Computed values

PBEsol on HSE06 geometries run on ordered Hf0.5Zr0.5O2 (No. 7), pair made of fluorine on the oxygen site and aluminum on the hafnium site, polar orthorhombic phase, Hf and Zr in alternate (001) planes, charge -1, spin 1/2, on the O site with 2 Hf and 1 Zr at a mean 2.11 Å, about C1 symmetry, nucleus: F with 1 Al at 1.93 Å, 1 Hf at 2.40 Å and 1 Zr at 2.56 Å, part of the defect, 2.56 Å from the atom with the most spin finished: Voronoi spin population of the atom = 0.007 electrons
r2SCAN on HSE06 geometries run on 4H-CSi (No. 186), pair made of gallium on the silicon site and gallium on the silicon site, 4H polytype, charge -1, spin 1/2, on the hexagonal site of Si and the hexagonal site of Si, about Cs symmetry, nucleus: C with 4 Si at 1.87 to 1.89 Å, 2.99 Å from the atom with the most spin, mean of 2 alike finished: Voronoi spin population of the atom = 0.027 electrons